Computed values

CaPbSn₂O₆ (space group Pmm2, No. 25) by PBEsol -> ΔH_f -1.9 eV per atom
Na₂NiO₂ (space group Immm, No. 71) by PBE -> ΔH_f -1.2 eV per atom
Hf₂Ag (space group Cmcm, No. 63) by PBEsol -> ΔH_f 0.0 eV per atom
ruthenium diselenide (space group Pnnm, No. 58) by revTPSS (remark: doubtful: it includes the strain energy of another functional's geometry) -> ΔH_f -0.4 eV per atom; vs lab value: RuSe2 (Pa-3): formation enthalpy = -170.55 kJ/mol